DFT results

Sn₂Ge₂STe₃ in Pm, neutral point defect Va_Te (next to 1 Ge and 2 Sn), 32-atom supercell, elemental reference states; SOGGA (remark: doubtful: it includes the strain energy of another functional's geometry); formation energy: 1.8 eV
Zr₄Co₇Ge₆ in Im3̄m; r²SCAN+SOC; density of states within about 0.4 eV of the Fermi level: 0.525 states/eV per atom
Ge in P3̄m1, point defect Ir_Ge, site fraction 1/36; PBEsol (remark: doubtful); substitution energy: 0.8 eV
RhCo in I41/amd, (101) surface, 13.0 Å film; HSE06; theoretical band gap: 0.0 eV
BaGaSnSb₃(010) slab in P2₁/m, 9.0 Å thick; HSE06 (remark: doubtful: this k-mesh is coarse for a metal); electron affinity: 4.0 eV
Sc₂RuZn₄ in P4/nmm; PBEsol; density of states within about 0.4 eV of the Fermi level: 0.285 states/eV per atom; shear modulus (Hill average): 63.68 GPa; Young's modulus (Hill average): 161.2 GPa; elastic constant C11: 192.4 GPa; elastic constant C12: 87.99 GPa; elastic constant C13: 67.85 GPa
SrBi₂O₆ in P3̄1m, point defect Ru_Bi, dopant: Ru, 6.25%; r²SCAN; net spin moment of the cell: 3 μB; largest spin moment on one atom: 1.673 μB
HfAg4Zn5 in P4/mmm, (110) surface, 4.3 Å film; HSE06 (remark: doubtful: it includes the strain energy of another functional's geometry); surface energy: 1.0 J/m2